monoclinic ZnGeAsP (#9) by HSE06 → atomic volume 21 A^3/atom
BiPtBr (P4/nmm) by isotropic Eliashberg theory in PBEsol → superconducting transition temperature from isotropic Eliashberg theory 1.3 K
hexagonal SrPd₃Tl₂ (#183) by r2SCAN → room-temperature resistivity 9 μΩ·cm
C54 NbSi2 (Fddd) by r²SCAN+rVV10 → calculated density 5.66 g/cm3, energy above the lowest-energy combination of other phases 26 meV per atom, cohesive energy 6.00 eV per atom, Fermi-level density of states 0.27 per eV per atom; vs experiment: NbSi2 (CrSi2 type, P6222): density = 5.65 g/cm³ (from lattice parameters)